First-principles data

With DFT (r2SCAN), we obtain for InGaAl₃N₅ (R3m) a lowest q = 0 optical phonon frequency ν_opt (minus sign if imaginary) of 74.88 cm⁻¹, a direction-averaged optical dielectric constant of 5.074 and a directionally averaged long-wavelength refractive index of 2.253.
Calculations on Cd2HgZnS4 (P-4m2) with GAM yield a lowest q = 0 optical phonon frequency ν_opt (minus sign if imaginary) of 28.71 cm⁻¹.
With hybrid DFT (HSE06), we obtain for ZrIrZnIn (F-43m) (+2% uniaxial strain along [110]) a lowest q = 0 optical phonon frequency ν_opt (minus sign if imaginary) of 97.38 cm⁻¹.
With hybrid DFT (HSE06), we obtain for Rb2Ag2SeTe (P-6m2) (-1% biaxial strain in the (10-10) plane) a lowest q = 0 optical phonon frequency ν_opt (minus sign if imaginary) of 37.62 cm⁻¹.
With DFT (PBEsol), we obtain for SrIrRhS₆ (P312) a lowest q = 0 optical phonon frequency ν_opt (minus sign if imaginary) of -69.80 cm⁻¹.
With hybrid DFT (HSE06), we obtain for MgCd₄S₅ (R3m) (-3.6% biaxial strain in the (11-20) plane, other dimensions held) a lowest q = 0 optical phonon frequency ν_opt (minus sign if imaginary) of 26.95 cm⁻¹.
Calculations on CsBC (P6̄m2) with PET-OMAD-S (machine-learned potential) yield a lowest q = 0 optical phonon frequency ν_opt (minus sign if imaginary) of 151.3 cm⁻¹.
Calculations on Sb₃GaN₂As₂ (Cmm2) with DFT (r2SCAN) yield a lowest q = 0 optical phonon frequency ν_opt (minus sign if imaginary) of -147.2 cm⁻¹.
Calculations on PtIr₂Cu₃ (P6̄m2) (on the lattice of PtNi2Cu3) with DFT (PBEsol) yield a lowest q = 0 optical phonon frequency ν_opt (minus sign if imaginary) of 52.55 cm⁻¹.
Calculations on MnFeGa₂ (Fm3̄m) (on the lattice of MnFeAl2) with DFT (PBEsol) yield a lowest q = 0 optical phonon frequency ν_opt (minus sign if imaginary) of 190.6 cm⁻¹.
With MACE-MPA-0 (machine-learned potential), we obtain for Ce₃CrN (Pm3̄m) a lowest q = 0 optical phonon frequency ν_opt (minus sign if imaginary) of 60.66 cm⁻¹.
Calculations on Al₂B₃N₅ (I4̄m2) (at 4 GPa) with DFT (r2SCAN) yield a lowest q = 0 optical phonon frequency ν_opt (minus sign if imaginary) of 222.4 cm⁻¹, a direction-averaged optical dielectric constant of 4.493, a directionally averaged long-wavelength refractive index of 2.120 and an optical anisotropy Δn (ne − no) of -0.016.